With DFT-PBEsol, we obtain for the (110) facet of tetragonal TiPdZn2 in P4/mmm (6.4 Å thick layer) a γ_surf of 1.61 J/m^2.
In experiments on Ti (phase not stated), the mean surface energy is 1.7 J/m² (high temperature, printed temperature unit doubtful). Calculations on the (110) surface of Ti in Fm-3m (10.0 Å film) with DFT-PBE (remark: doubtful: it includes the strain energy of another functional's geometry) yield a γ_surf of 1.87 J/m^2.
Calculations on the (11-20) surface of PtSeTe in P3m1 (3.9 Å film) with DFT-PBE yield a γ_surf of 0.47 J/m^2.
Calculations on the (11-20) facet of rhombohedral ordered ZnSe0.5Te0.5 in R3m (8.4 Å thick layer) with SevenNet-l3i5 (machine-learned potential) yield a γ_surf of 0.24 J/m^2.
Calculations on the (101) facet of tetragonal Ba122 in I4/mmm (11.3 Å thick layer) with DFT (r2SCAN) (remark: doubtful: it includes the strain energy of another functional's geometry) yield a γ_surf of 1.29 J/m^2.
With DFT (r2SCAN), we obtain for the (10-10) facet of hexagonal ScHf5 in P-62m (9.5 Å thick layer) (remark: doubtful: it includes the strain energy of another functional's geometry) a γ_surf of 2.10 J/m^2.
Calculations on the (10-10) surface of Ta2TiC3 in P-3m1 (10.9 Å film) with revPBE (remark: doubtful: it includes the strain energy of another functional's geometry) yield a γ_surf of 3.68 J/m^2.
Calculations on the (11-20) facet of hexagonal Ti2AlN in P63/mmc (6.0 Å thick layer) with DFT (r2SCAN) yield a γ_surf of 2.35 J/m^2.
With DFT-PBE, we obtain for the (10-10) facet of trigonal lutetium fluoride in P-3m1 (10.1 Å thick layer) (remark: doubtful: it includes the strain energy of another functional's geometry) a γ_surf of 0.28 J/m^2.
Calculations on the (10-10) surface of TaN in P-62m (7.6 Å film) with PET-OMat-S (machine-learned potential) yield a γ_surf of 2.13 J/m^2.
With PW91, we obtain for the (10-10) surface of CsC8 in P6/mmm (17.2 Å film) (remark: doubtful: it includes the strain energy of another functional's geometry) a γ_surf of 2.27 J/m^2.
In experiments on TiO2 (rutile, P42/mnm), the mean surface energy is 2.2 J/m² (calorimetry). With DFT-PBE, we obtain for the (100) facet of bronze-phase titanium dioxide (17.6 Å thick layer) a γ_surf of 0.73 J/m^2.
Calculations on the (100) surface of YNbO4 in P21 (5.1 Å film) with SevenNet-0 (machine-learned potential) yield a γ_surf of 0.78 J/m^2.
Calculations on the (110) facet of tetragonal PbSn4SeTe4 in I4mm (9.6 Å thick layer) with DFT (r2SCAN) (remark: doubtful: it includes the strain energy of another functional's geometry) yield a γ_surf of 0.16 J/m^2.
Calculations on the (10-10) facet of wurtzite aluminum nitride (8.1 Å thick layer) with RPBE (remark: doubtful: it includes the strain energy of another functional's geometry) yield a γ_surf of 2.01 J/m^2.
With DFT-PBE, we obtain for the (11-20) facet of hexagonal ordered Ta0.5Nb0.5N in P-6m2 (5.9 Å thick layer) (remark: doubtful: it includes the strain energy of another functional's geometry) a γ_surf of 2.55 J/m^2.
With DFT-PBEsol, we obtain for the (11-20) facet of trigonal Ga2CO in P3m1 (9.9 Å thick layer) a γ_surf of 1.18 J/m^2.
Calculations on the (11-20) facet of rhombohedral NaSbSeTe in R3m (6.3 Å thick layer) with MACE-MPA-0 (machine-learned potential) yield a γ_surf of 0.38 J/m^2.
With LDA (VWN), we obtain for the (11-20) facet of rhombohedral TlIn in R-3m (5.2 Å thick layer) (remark: doubtful: it includes the strain energy of another functional's geometry) a γ_surf of 0.58 J/m^2.
When CdO (Fm-3m) is measured, the mean surface energy is 0.5 J/m² (rough surface enthalpy from heat of dissolution of powder, heat of solution calorimetry). With DFT (LDA), we obtain for the (001) facet of B1 cadmium oxide (9.4 Å thick layer) a γ_surf of 0.95 J/m^2.
Calculations on the (001) facet of monoclinic CoIr2 in C2/c (8.6 Å thick layer) with DFT-PBEsol yield a γ_surf of 2.55 J/m^2.
With DFT (r2SCAN), we obtain for the (001) facet of baddeleyite-type hafnium oxide (5.2 Å thick layer) (remark: doubtful: it includes the strain energy of another functional's geometry) a γ_surf of 1.50 J/m^2.
With DFT-PBEsol, we obtain for the (100) surface of RbMoRuAs2 in I-4m2 (3.9 Å film) (remark: doubtful: it includes the strain energy of another functional's geometry) a γ_surf of 1.13 J/m^2.
Calculations on the (10-10) facet of hexagonal Mg2Zn in P-62m (18.5 Å thick layer) with DFT-PBE yield a γ_surf of 0.66 J/m^2.